DFT results

With HSE06+D3(BJ), we obtain for C12H8Br2AuN4 in #2 (at a pressure of 2.5 GPa) (remark: doubtful: the average over energy may be far from the value at the Fermi level itself, and can even change the other way) a density of states within about 0.4 eV of the Fermi level of 0.103 states/eV per atom.
Calculations on MnCo5Ga6 in Cmmm with PBEsol yield a density of states within about 0.4 eV of the Fermi level of 0.628 states/eV per atom, a spin polarisation near the Fermi level of -29.03 % and a largest spin moment on one atom of 1.697 μB.
Calculations on Sr3Ru2O7 in I4/mmm (-2.4% biaxial strain in the (001) plane) with PBEsol yield a density of states within about 0.4 eV of the Fermi level of 0.522 states/eV per atom, a spin polarisation near the Fermi level of 4.19 % and a largest spin moment on one atom of 0.444 μB.
Calculations on HfNb2Pd15Si3 in Cmmm (-0.8% uniaxial strain along [010]) with BEEF-vdW yield a density of states within about 0.4 eV of the Fermi level of 0.642 states/eV per atom.
Calculations on Hf2NbVN4 in Cm with r2SCAN yield a density of states within about 0.4 eV of the Fermi level of 0.248 states/eV per atom.
Calculations on CuAu-I-type PtMn (+2.25% strain along [100], no Poisson relaxation) with r2SCAN (remark: doubtful: the run may have ended in a false, metastable or unconverged electronic or spin state) yield a density of states within about 0.4 eV of the Fermi level of 0.356 states/eV per atom and a largest spin moment on one atom of 3.941 μB. Experiment gives unstrained PtMn (P4/mmm) an ordered moment of 4.3 μB (for Mn, atomically ordered).
Calculations on ZrTiMo2Si2 in Pmn21 (on the lattice of HfZrMo2Si2) with r2SCAN yield a density of states within about 0.4 eV of the Fermi level of 0.486 states/eV per atom, a shear modulus (Hill average) of 95.99 GPa, a Young's modulus (Hill average) of 240.2 GPa, a Poisson's ratio (Hill average) of 0.251, a longitudinal speed of sound in a polycrystal of 6.701 km/s and a transverse speed of sound in a polycrystal of 3.862 km/s.
With HSE06, we obtain for Ni9ZnSb2 in #123 a density of states within about 0.4 eV of the Fermi level of 0.264 states/eV per atom, a spin polarisation near the Fermi level of -5.94 % and a largest spin moment on one atom of 0.862 μB.
With HSE06, we obtain for Ti3AlC2 MAX phase (-2% (11-20) biaxial strain) a density of states within about 0.4 eV of the Fermi level of 0.218 states/eV per atom, an energy relative to the unstrained cell of 13.33 meV/atom and a mean in-plane stress, positive in tension of -8.831 GPa.
With PBEsol, we obtain for ZrNbFe2P2 in #31 (+1.5% shear, axes [001] and [010]) (remark: doubtful: the average over energy may be far from the value at the Fermi level itself, and can even change the other way) a density of states within about 0.4 eV of the Fermi level of 0.647 states/eV per atom.
Calculations on ZrCo6P4 in #187 (+1.2% (10-10) biaxial strain) with r2SCAN yield a density of states within about 0.4 eV of the Fermi level of 0.660 states/eV per atom, an energy relative to the unstrained cell of 4.164 meV/atom and a mean in-plane stress, positive in tension of 4.966 GPa.
With r2SCAN, we obtain for CrInAl2 in I4/mmm a density of states within about 0.4 eV of the Fermi level of 0.288 states/eV per atom and a largest spin moment on one atom of 3.003 μB.